Calculated properties

| formula | space group | system | functional | remark | result |
|---|---|---|---|---|---|
| CrLiRbO4 | P6_3 | point defect Zn_Li, 1 in 6 | vdW-DF2 | - | net spin moment of the cell 1 μB; largest spin moment on one atom 0.250 μB |
| chalcopyrite CuBSe2 | - | point defect Fe_Cu, 1 in 8 | DFT (r2SCAN) | - | net spin moment of the cell 3 μB; largest spin moment on one atom 2.691 μB |
| 2H delafossite silver aluminium oxide | - | point defect Ru_Al, 1 in 8 | DFT-PBEsol | - | net spin moment of the cell 1 μB; largest spin moment on one atom 0.663 μB |
| Zr3Ge2SiN8 | Imm2 | neutral N vacancy (next to 1 Ge and 3 Zr), 28-atom cell | TM | doubtful: the moment doesn't fit the electron count, so bands are partly filled on this k-mesh | net spin moment of the cell 0.583 μB; largest spin moment on one atom 0.094 μB |
| cinnabar-type mercury oxide | - | point defect Co_Hg, 1 in 12 | r2SCAN+rVV10 | - | net spin moment of the cell 3.001 μB; largest spin moment on one atom 2.494 μB |
| CsNaPH | P3m1 | Ca substituting for Na, 1 in 9 | PBEsol+D3(BJ) | - | net spin moment of the cell 0.926 μB; largest spin moment on one atom 0.265 μB |
| Zn3Si3WO12 | R3 | point defect Li_Zn, 1 in 6 | DFT (r2SCAN) | - | net spin moment of the cell 1 μB; largest spin moment on one atom 0.565 μB |
| CmO2 | Fm-3m | point defect N_O, 1 in 16 | DFT (r2SCAN) | - | net spin moment of the cell 47 μB; largest spin moment on one atom 5.973 μB |
| ScSbO4 | I4_1md | point defect Ge_Sb, 1 in 4 | mBEEF | - | net spin moment of the cell 1 μB; largest spin moment on one atom 0.249 μB |
| AuRbCsP | P2_1/m | neutral point defect V_P, 32-atom cell | r2SCAN+D4 | doubtful: the moment doesn't fit the electron count, so bands are partly filled on this k-mesh | net spin moment of the cell 0.745 μB; largest spin moment on one atom 0.035 μB |
| delafossite CuScO2 | R-3m | point defect Sr_Sc, 1 in 7 | WC | - | net spin moment of the cell 1.005 μB; largest spin moment on one atom 0.122 μB |
| Zr2N2O | Immm | V substituting for Zr, under +3% of biaxial strain in the (100) plane (on the ordered crystal's own axes), 10% V | MGGAC | - | net spin moment of the cell 1.012 μB; largest spin moment on one atom 0.987 μB |
| beta-lutetium disilicate | - | point defect In_Si, 1 in 8 | DFT (r2SCAN) | - | net spin moment of the cell 1 μB; largest spin moment on one atom 0.635 μB |
| SnHfO4 | Cmmm | point defect Bi_Sn, 1 in 8 | DFT (r2SCAN) | - | net spin moment of the cell 1 μB; largest spin moment on one atom 0.169 μB |
| Zn2TiO4 | Imma | neutral Ti vacancy, 28-atom cell | vdW-DF-C09 | - | net spin moment of the cell 3.996 μB; largest spin moment on one atom 0.612 μB |
| β-cristobalite SiO2 | I-42d | Re substituting for Si, 1 in 16 | r2SCAN+D3(BJ)-ATM | - | net spin moment of the cell 1 μB; largest spin moment on one atom 0.543 μB |
| ordered SnGe1.5Si0.5N4 | R3m | neutral point defect V_Sn (6-fold site), 28-atom cell | SCAN+rVV10 | - | net spin moment of the cell 4.001 μB; largest spin moment on one atom 0.485 μB |
| Pt4Ti2HfSb4 | I-42m | point defect Nb_Ti, 1 in 8 | DFT (r2SCAN) | doubtful: the moment doesn't fit the electron count, so bands are partly filled on this k-mesh | net spin moment of the cell 0.748 μB; largest spin moment on one atom 0.440 μB |
| Ta2WVS8 | P-6m2 | Bi substituting for S (site 4 of 4), 1 in 24 | DFT (LDA) | doubtful | net spin moment of the cell 1.702 μB |
| Mg6S5Se | C2/m | As substituting for S (site 2 of 3), 1 in 20 | DFT-PBEsol | doubtful: the moment doesn't fit the electron count, so bands are partly filled on this k-mesh | net spin moment of the cell 0.778 μB; largest spin moment on one atom 0.270 μB |
| TiTlCs2Cl6 | R-3 | point defect Te_Cl, 1 in 18 | DFT-PBEsol | - | net spin moment of the cell 2 μB; largest spin moment on one atom 0.728 μB |
| Al2BAs3 | Imm2 | Se substituting for As (next to 2 Al and 2 B), 1 in 27 | DFT-PBEsol | doubtful: the moment doesn't fit the electron count, so bands are partly filled on this k-mesh | net spin moment of the cell 0.562 μB; largest spin moment on one atom 0.148 μB |
| ZnN6 | P1 | B substituting for Zn, 1 in 4 | DFT-PBEsol | doubtful: it relaxed to a cell whose proportions differ from the given one's by over 8% | net spin moment of the cell 1 μB; largest spin moment on one atom 0.242 μB |
| Sr4N2HBr | R-3m | point defect S_N, 1 in 8 | hybrid DFT (HSE06) | doubtful | net spin moment of the cell 0.500 μB; largest spin moment on one atom 0.018 μB |